Task: estimate the LDA result for a (101)-oriented surface of CuOSSc (P4/nmm, #129) (13.2 Å thin film).
Answer: surface formation energy 0.74 J/m2

Q: What does HSE06 give for a (0001)-oriented surface of AgPt₈ (P-31m, #162) (20.4 Å thin film) (remark: doubtful: it includes the strain energy of another functional's geometry)?
A: The surface formation energy is 1.55 J/m2.